tetragonal Sr₃Mn₂P₂F₄ (#139) by DFT-r2SCAN => mean atomic volume 17.7 Å³/atom
KLiFeSe2 (I-4m2) by DFT-r2SCAN => mean atomic volume 23.2 Å³/atom
tetragonal Ba₃Mo₂O₅I₂ (#139) by DFT-r2SCAN => mean atomic volume 21.2 Å³/atom
hexagonal Pd₆Ga₂Si (#189) by DFT-PBE => mean atomic volume 15.0 Å³/atom
monoclinic LaBiFeAuO₆ (#7) by r²SCAN+U => mean atomic volume 13.7 Å³/atom
tetragonal CsAu₂As (#129) by r²SCAN+rVV10 => mean atomic volume 29.7 Å³/atom
rhombohedral Tm₃ScS₆ (#148) by DFT-r2SCAN => mean atomic volume 24.1 Å³/atom
Zr2Te (P63/mmc) by DFT-r2SCAN => mean atomic volume 24.6 Å³/atom
hexagonal ScRh₂Al (#194) by DFT-r2SCAN => mean atomic volume 16.2 Å³/atom
triclinic magnesium disulfate (MgS₂O₇) (#2) by DFT-PBE => mean atomic volume 14.2 Å³/atom
cubic NaCd₂ (#227) by DFT (LDA) => mean atomic volume 22.5 Å³/atom
rhombohedral gallium germanium telluride (GaGeTe) (#166) by DFT-PBE => mean atomic volume 31.0 Å³/atom